Simulation summary

When initially bare GaN(10-10), after adsorbing 6.1 HBr per nm² (0.99 nm² cell) is calculated with r²SCAN+rVV10 (remark: from a provisional projection), the mean ICOHP of the intact back bonds to N before the modification (surface Ga bonded to 1 Br of the added atoms) is -6.69 eV and the mean ICOHP of the intact back bonds to N after the modification (surface Ga bonded to 1 Br of the added atoms) is -5.43 eV.
When VN(100), initially unterminated, after 6.0 N/nm² were exchanged for 3 Cl each (0.67 nm² cell) is calculated with r²SCAN+rVV10 (remark: a rebuilt layer, which a real surface needn't reach; from a provisional projection; its electronic state is in doubt), the mean ICOHP of the intact back bonds to N before the modification (lifted surface V bonded to 4 Cl of the added atoms) is -3.39 eV and the mean ICOHP of the intact back bonds to N after the modification (lifted surface V bonded to 4 Cl of the added atoms) is -3.26 eV.
When ZrN(100) + 2.4 F/nm² (adsorbed on the bare surface) (0.84 nm² cell) is calculated with r²SCAN+rVV10 (remark: from a provisional projection), the mean ICOHP of the intact back bonds to N before the modification (surface Zr bonded to 1 F of the added atoms) is -3.69 eV and the mean ICOHP of the intact back bonds to N after the modification (surface Zr bonded to 1 F of the added atoms) is -3.26 eV.
We ran r²SCAN+rVV10 on initially bare cubic TaN(100), after adsorbing 7.8 H per nm² (0.77 nm² cell) (remark: a rebuilt layer, which a real surface needn't reach; from a provisional projection; r2SCAN+rVV10's magnetism here may be an artefact; the starting surface has a lower form) and found that its mean ICOHP of the intact back bonds to N before the modification (surface Ta bonded to 1 H of the added atoms) is -4.11 eV and its mean ICOHP of the intact back bonds to N after the modification (surface Ta bonded to 1 H of the added atoms) is -3.74 eV.
When β-Si3N4(0001) terminated by 6.0 OH and 6.0 NH per nm², after substitution of 6.0 OH per nm² by Br (1.50 nm² cell) is calculated with r²SCAN+rVV10 (remark: from a provisional projection; the starting surface has a lower form), the mean ICOHP of the intact back bonds to N before the modification (surface Si bonded to 1 Br of the added atoms) is -8.18 eV and the mean ICOHP of the intact back bonds to N after the modification (surface Si bonded to 1 Br of the added atoms) is -8.15 eV.